[r2SCAN's harmonic phonons] wurtzite BeO (P63mc): zero-point correction to Eg from r2SCAN phonons, excluding lattice expansion = -762 meV, electron–phonon band gap shift at 300 K from r2SCAN phonons, excluding thermal expansion = -810 meV